First-principles data

Compound, Space group, Method, Volume [Å³ per atom]
Sc₆Co₅Ru, Immm, r²SCAN, 15.6
TiRhSi, Pnma, r²SCAN, 14.3